According to r²SCAN, an O atom (neighbours Ga at 1.88 Å (which has 4 O), Ga at 1.96 Å (3 O), Zn at 2.02 Å (4 O), Zn at 2.20 Å (4 O); 3.05 Å from the defect) at an O vacancy holding one H (charge 0; as H on metal; the missing O was bonded to 2 Ga and 1 Zn; nearest metals Zn at 1.6 Å, Ga at 1.9 Å, Ga at 2.7 Å, Zn at 2.8 Å and Zn at 3.6 Å) in a-InGaZnO$_4$ at a low density of 5.24 g/cm³ (remark: a learned potential made the glass; this form is never the stable one in HSE06) has a site-projected s spin magnetisation (PAW sphere) of 0.007 electrons and an atomic p spin population (PAW sphere) of 0.050 electrons.
According to HSE06 on r²SCAN geometries, an In atom (neighbours O at 2.15, 2.16, 2.21, 2.22, 2.26 and 2.31 Å; nearest metal Zn at 2.98 Å; 5.68 Å from the defect) at an O vacancy holding one H (charge 0; as H on metal; the missing O was bonded to 1 In and 3 Zn; nearest metals Zn at 1.9 Å, Zn at 2.2 Å, Zn at 2.2 Å, In at 2.7 Å and Zn at 3.1 Å) in amorphous InZnO_x (In/Zn = 1/5) (remark: a learned potential made the glass; it may ionize in a larger cell; this form is never the stable one in HSE06) has a site-projected s spin magnetisation (PAW sphere) of 0.002 electrons, an atomic p spin population (PAW sphere) of 0.000 electrons and a d-orbital spin population in the atom's PAW sphere of 0.000 electrons.
According to LAK on r²SCAN geometries, a Zn atom (neighbours O at 1.95, 1.95 and 2.04 Å; H at 1.58 Å; nearest metal Ga at 2.71 Å; 1.58 Å from the defect) at an O vacancy holding one H (charge 0; as H on metal; the missing O was bonded to 1 Ga and 3 Zn; nearest metals Zn at 1.8 Å, Ga at 1.9 Å, Zn at 1.9 Å, Zn at 2.0 Å and Zn at 3.7 Å) in amorphous GaZnO_x (Ga/Zn = 1/1) (remark: a learned potential made the glass; it may ionize in a larger cell; this form is never the stable one in HSE06) has a site-projected s spin magnetisation (PAW sphere) of 0.011 electrons, an atomic p spin population (PAW sphere) of 0.012 electrons and a d-orbital spin population in the atom's PAW sphere of 0.005 electrons.
According to HSE06 on r²SCAN geometries, an H atom (neighbours Ga at 1.63 Å (which has 5 O), Ga at 1.65 Å (4 O); nearest O at 2.40 and 2.43 Å) at an O vacancy holding one H (charge 0; as H on metal; the missing O was bonded to 3 Ga; nearest metals Ga at 1.5 Å, Ga at 2.0 Å, Ga at 3.0 Å, Ga at 3.2 Å and Ga at 3.3 Å) in amorphous Ga2O3 (remark: a learned potential made the glass; this form is never the stable one in HSE06) has a site-projected s spin magnetisation (PAW sphere) of 0.000 electrons.
According to LAK on r²SCAN geometries, an O atom (neighbours Ga at 1.82 Å (which has 3 O), Zn at 2.06 Å (5 O), In at 2.10 Å (5 O); 3.1 Å from the defect) at an O vacancy holding one H (charge 0; as H on metal; the missing O was bonded to 1 In, 2 Ga and 1 Zn; nearest metals Zn at 1.7 Å, Ga at 1.9 Å, Ga at 2.3 Å, In at 2.7 Å and Ga at 3.2 Å) in amorphous indium gallium zinc oxide with an atomic ratio of In:Ga:Zn = 1:3:6 (remark: a learned potential made the glass; it may ionize in a larger cell; this form is never the stable one in HSE06) has a site-projected s spin magnetisation (PAW sphere) of 0.008 electrons and an atomic p spin population (PAW sphere) of 0.051 electrons.
At the r²SCAN level, an In atom (neighbours O at 2.07, 2.12 and 2.16 Å; H at 1.97 Å; nearest metal Ga at 2.99 Å; 1.79 Å from the defect) at an O vacancy with one H 2.3 Å away (charge 0; as H on metal; the missing O was bonded to 2 In and 1 Ga; the metals nearest to the vacant site are Ga at 1.7 Å, In at 1.8 Å, In at 2.5 Å, Ga at 2.9 Å and Zn at 3.1 Å) in amorphous In-Ga-Zn oxide (In:Ga:Zn = 2:3:1) (remark: a learned potential made the glass; this form is never the stable one in HSE06) shows a site-projected s spin magnetisation (PAW sphere) of 0.041 electrons, an atomic p spin population (PAW sphere) of 0.037 electrons and a d-orbital spin population in the atom's PAW sphere of 0.013 electrons.
At the HSE06 on r²SCAN geometries level, a Zn atom (neighbours O at 1.92, 1.98, 2.02 and 2.06 Å; nearest metal Zn at 2.70 Å; 7.05 Å from the defect) at an O vacancy holding one H (charge 0; as H on metal; the missing O was bonded to 2 Ga and 1 Zn; nearest metals Ga at 1.9 Å, Ga at 2.1 Å, Zn at 2.5 Å, Zn at 2.8 Å and Zn at 2.8 Å) in amorphous Ga-Zn oxide (Ga:Zn = 1:5) (remark: a learned potential made the glass; it may ionize in a larger cell; this form is never the stable one in HSE06) shows a site-projected s spin magnetisation (PAW sphere) of 0.002 electrons, an atomic p spin population (PAW sphere) of 0.000 electrons and a d-orbital spin population in the atom's PAW sphere of 0.000 electrons.
At the LAK on r²SCAN geometries level, an O atom (neighbours Ga at 1.86 Å (which has 4 O), Ga at 1.92 Å (3 O), Ga at 1.93 Å (4 O); 2.87 Å from the defect) at an O vacancy holding one H (charge 0; as H on metal; the missing O was bonded to 1 In and 2 Ga; nearest metals Ga at 1.8 Å, Ga at 2.3 Å, Ga at 3.1 Å, In at 3.4 Å and Ga at 3.5 Å) in amorphous In-Ga-Zn oxide (In:Ga:Zn = 1:2:1) (remark: a learned potential made the glass; this form is never the stable one in HSE06) shows a site-projected s spin magnetisation (PAW sphere) of 0.008 electrons and an atomic p spin population (PAW sphere) of 0.051 electrons.
At the LAK on r²SCAN geometries level, an In atom (neighbours O at 2.10, 2.12, 2.19, 2.22, 2.22 and 2.29 Å; nearest metal Zn at 2.97 Å; 5.39 Å from the defect) at an O vacancy holding one H (charge 0; as H on metal; the missing O was bonded to 1 In and 2 Zn; nearest metals Zn at 1.9 Å, In at 2.2 Å, Zn at 2.2 Å, In at 2.8 Å and Zn at 3.1 Å) in amorphous indium gallium zinc oxide with an atomic ratio of In:Ga:Zn = 2:1:3 (remark: a learned potential made the glass; it may ionize in a larger cell; this form is never the stable one in HSE06) shows a site-projected s spin magnetisation (PAW sphere) of 0.003 electrons, an atomic p spin population (PAW sphere) of 0.002 electrons and a d-orbital spin population in the atom's PAW sphere of 0.001 electrons.
At the LAK on r²SCAN geometries level, an In atom (neighbours O at 2.06, 2.13, 2.17, 2.22 and 2.24 Å; H at 2.27 Å; nearest metal Ga at 3.18 Å; 2.27 Å from the defect) at an O vacancy holding one H (charge 0; as H on metal; the missing O was bonded to 3 Ga; nearest metals Ga at 1.6 Å, Ga at 1.9 Å, Ga at 2.3 Å, In at 3.3 Å and In at 3.7 Å) in amorphous InGaO_x (In/Ga = 1/2) (remark: a learned potential made the glass; it may ionize in a larger cell; this form is never the stable one in HSE06) shows a site-projected s spin magnetisation (PAW sphere) of 0.006 electrons, an atomic p spin population (PAW sphere) of 0.008 electrons and a d-orbital spin population in the atom's PAW sphere of 0.004 electrons.
According to HSE06 on r²SCAN geometries, an In atom (neighbours O at 2.16, 2.18, 2.20, 2.20, 2.22 and 2.30 Å; nearest metal In at 3.18 Å; 5.02 Å from the defect) at an O vacancy with one H 3.6 Å away (charge 0; as H on metal; the missing O was bonded to 3 In and 1 Ga; the metals nearest to the vacant site are Zn at 1.7 Å, Ga at 1.8 Å, In at 2.5 Å, Zn at 2.9 Å and Zn at 3.5 Å) in amorphous indium gallium zinc oxide with an atomic ratio of In:Ga:Zn = 3:1:2 (remark: a learned potential made the glass; this form is never the stable one in HSE06) has a site-projected s spin magnetisation (PAW sphere) of 0.006 electrons, an atomic p spin population (PAW sphere) of 0.004 electrons and a d-orbital spin population in the atom's PAW sphere of 0.001 electrons.
At the HSE06 on r²SCAN geometries level, an O atom (neighbours Ga at 1.86 Å (which has 4 O), Ga at 1.98 Å (5 O), Ga at 2.00 Å (4 O), Ga at 2.14 Å (4 O); 3.1 Å from the defect) at an O vacancy (charge +1; the missing O was bonded to 2 Ga and 1 Zn; nearest metals Ga at 1.7 Å, Zn at 2.3 Å, Ga at 3.1 Å, Ga at 3.3 Å and Ga at 3.4 Å) in amorphous Ga-Zn oxide (Ga:Zn = 2:1) (remark: a learned potential made the glass; it may ionize in a larger cell; this form is never the stable one in HSE06) shows a site-projected s spin magnetisation (PAW sphere) of 0.008 electrons and an atomic p spin population (PAW sphere) of 0.041 electrons.